formula; space group; case; functional; remark; result; lab value
AlBN2; P-4m2; -; PBEsol; doubtful; hole mass (harmonic mean over directions) 0.717 m_e; -
W2CaBaO8; I-4; -; LDA; doubtful; hole mass (harmonic mean over directions) 2.198 m_e; -
TiO2; P42nm; -; PBEsol+U; -; hole mass (harmonic mean over directions) 2.268 m_e; TiO2 (anatase, I41/amd): hole mass 0.8 m_e (298 K)
BaMoS4; I41/a; -3% uniaxial strain along [001], other dimensions held; TPSS; -; hole mass (harmonic mean over directions) 1.242 m_e; -
SnTiPb2O6; Amm2; -; PBEsol; -; hole mass (harmonic mean over directions) 0.560 m_e; -
Ag4NaBr5; C2/m; +1.6% biaxial strain in the (001) plane; GFN1-xTB (tight binding); doubtful; hole mass (harmonic mean over directions) 1.033 m_e; -
CuAuLa2Se4; Pma2; -2.4% biaxial strain in the (001) plane; PBEsol; doubtful: differences from other cells or methods may come from unequal k-meshes, smearings or other settings; hole mass (harmonic mean over directions) 0.764 m_e; -
PtRb2C2; P-3m1; -; PBE; doubtful; hole mass (harmonic mean over directions) 0.476 m_e; -
InCu2ScO4; C2/m; -3% biaxial strain in the (001) plane, other dimensions held; PBE; doubtful; hole mass (harmonic mean over directions) 2.903 m_e; -
HfSiC2; P3m1; -; PBEsol; -; "hole mass (harmonic mean over directions) 0.772 m_e; shear modulus (Hill average) 35.03 GPa; Young's modulus (Hill average) 98.55 GPa; elastic constant C11 297.6 GPa; elastic constant C12 102.8 GPa"; -
hexagonal LiO; -; +1% uniaxial strain along [11-20]; r2SCAN; doubtful; hole mass (harmonic mean over directions) 2.719 m_e; -
PbTiO3; Amm2; -; RPBE; -; hole mass (harmonic mean over directions) 0.533 m_e; -
GeSi7; R3m; -; PBE; -; hole mass (harmonic mean over directions) 0.201 m_e; -
Zr4HfO10; R-3m; +2% biaxial strain in the (0001) plane, other dimensions held; PBEsol; -; "hole mass (harmonic mean over directions) 0.713 m_e; energy relative to the unstrained cell 14.26 meV/atom; mean in-plane stress, positive in tension 10.10 GPa"; -
SnPtS4; P2/m; -; rev-vdW-DF2; -; hole mass (harmonic mean over directions) 0.549 m_e; -
NbTaNa2O6; P4/mmm; -; r2SCAN; doubtful; hole mass (harmonic mean over directions) 1.652 m_e; -
In2GaAlO6; P-6m2; -; PBE+D3; -; hole mass (harmonic mean over directions) 1.810 m_e; -
AlNa3GeSe; Ima2; -; PBEsol; -; hole mass (harmonic mean over directions) 1.103 m_e; -
VAg3O4; C2/c; +3% biaxial strain in the (001) plane; PBE; -; "hole mass (harmonic mean over directions) 1.288 m_e; energy relative to the unstrained cell 4.473 meV/atom; mean in-plane stress, positive in tension 1.561 GPa"; -
BiSbSe2Te; R3m; -; LDA; doubtful: the gap is so narrow that the bands may be inverted; hole mass (harmonic mean over directions) 0.089 m_e; -
Ge2SSe; P21/m; -1.5% uniaxial strain along [010]; LDA; -; "hole mass (harmonic mean over directions) 0.378 m_e; energy relative to the unstrained cell 1.120 meV/atom; uniaxial stress, positive in tension -1.155 GPa"; -
Ge4SSe3; Pm; +3.6% biaxial strain in the (001) plane, other dimensions held; rSCAN; -; hole mass (harmonic mean over directions) 0.614 m_e; -
TaPb2YO6; P4/mmm; -; PBE; doubtful; hole mass (harmonic mean over directions) 0.737 m_e; -
Zn2Mg3O5; R-3m; -; AM05; -; hole mass (harmonic mean over directions) 1.180 m_e; -
Li2PNbS6; R3; +2% uniaxial strain along [1-100]; optB88-vdW; doubtful; hole mass (harmonic mean over directions) 1.305 m_e; -
AlGa5As5P; P3m1; -; PBEsol; -; "hole mass (harmonic mean over directions) 0.133 m_e; shear modulus (Hill average) 43.27 GPa; Young's modulus (Hill average) 108.2 GPa; elastic constant C11 135.7 GPa; elastic constant C12 47.04 GPa"; -
RbGeBrI2; Cm; +2.4% uniaxial strain along [001]; PBEsol; -; "hole mass (harmonic mean over directions) 0.144 m_e; energy relative to the unstrained cell 1.163 meV/atom; uniaxial stress, positive in tension 0.436 GPa"; -
Mo2W2Se3Te5; P3m1; +3.38% shear strain between [1-100] and [0001]; rev-vdW-DF2; -; "hole mass (harmonic mean over directions) 1.806 m_e; energy relative to the unstrained cell 1.607 meV/atom; shear stress 0.634 GPa"; -
Al2Ga5InP8; Cm; -; PBEsol; -; hole mass (harmonic mean over directions) 0.301 m_e; -
HfSi4C5; I-4m2; -; GFN1-xTB (tight binding); doubtful; hole mass (harmonic mean over directions) 1.701 m_e; -
SrBa3Te4; Pm-3m; +1% uniaxial strain along [110]; LDA; -; "hole mass (harmonic mean over directions) 0.321 m_e; energy relative to the unstrained cell 0.487 meV/atom; uniaxial stress, positive in tension 0.397 GPa"; -
Zn2HgBeTe4; C2; +2.4% biaxial strain in the (001) plane, other dimensions held; PBE+D3(BJ); -; "hole mass (harmonic mean over directions) 0.181 m_e; energy relative to the unstrained cell 11.81 meV/atom; mean in-plane stress, positive in tension 2.431 GPa"; -